Crystal	Space group	System	Theory	Remark	Result
orthorhombic CoPdNi6	Cmmm	neutral Co vacancy defect, 32 atoms/cell	PBEsol+DMFT	-	long-time d-shell moment in the paramagnet (maximum over sites) 1.510 Bohr magnetons; largest instantaneous d-shell magnetic moment 1.843 Bohr magnetons
hexagonal Ag2In	P-6m2	-	GGA-PBEsol	doubtful	DOS within ~0.4 eV of EF 0.251 states/eV per atom
tetragonal Sc2Cu2Zn	P4/mbm	Zn-site In, 1 out of 6	GGA-PBEsol	-	substitution energy -0.7 eV
trigonal TiP2O6F2	P-3m1	-	rVV10	-	volume per atom 13 A^3/atom
K4AgAuP2	C2/m	neutral Au interstitial, 32-atom cell, from the pure elements	r²SCAN	doubtful	defect formation energy 1.5 eV
YInSe2	R3m	-	MACE-MPA-0 (machine-learned potential)	-	compression modulus 30 GPa
orthorhombic Ca2IrRhGe4	Amm2	Ge-site Bi (next to 1 Ge, 2 Ir and 1 Rh), 1 out of 16	r²SCAN	-	substitution energy 0.7 eV
monoclinic HfZrO	P2_1/c	Zr-site Nb, 1 out of 8	HSE	-	DOS within ~0.4 eV of EF 0.253 states/eV per atom
AlGaGe2Se2	P2/m	-	DFT-LDA	-	formation energy per atom -0.4 eV per atom
rhombohedral Y3AlO	R-3m	Al-site Sn, 1 out of 7	r²SCAN	-	a-axis lattice constant 6.682 Å; lattice constant c 8.182 Å; mean dopant-site bond length (CN = 12) 3.364 Å; relative change in volume per atom 0.320 %
Ba4SbI5	C2/m	-	r²SCAN	-	effective mass of electrons 0.48 m₀
hexagonal Mn6Ge2P	P-62m	(10-10) surface, 5.5 Å thick layer	r²SCAN	-	electron work function 4.3 eV
triclinic Ta3Mo	P-1	neutral antisite Ta on the Mo sublattice, 32 atoms/cell	AM05	-	DOS within ~0.4 eV of EF 1.071 states/eV per atom
tetragonal BaNi2Ga2	I4/mmm	(100) surface, 8.3 Å thick layer	GGA-PBEsol	-	surface energy 0.9 J/m²
orthorhombic Cs2AgCuO4	Amm2	-	SevenNet-0 (machine-learned potential)	-	Voigt–Reuss–Hill shear modulus 10.55 GPa; isotropic Young's modulus in the Voigt–Reuss–Hill (VRH) scheme 28.14 GPa; Poisson's ratio (Hill) 0.334; polycrystalline longitudinal elastic wave velocity vl 3.138 km s⁻¹; isotropic aggregate VS 1.568 km s⁻¹; θD^el 180.9 K
orthorhombic dilithium metasilicate	Cmc2_1	Si-site B, 1 out of 6	GGA-PBEsol	-	calculated width of the largest electronic gap close to EF 4.793 eV; calculated E_gap (HOMO-LUMO) 0.370 eV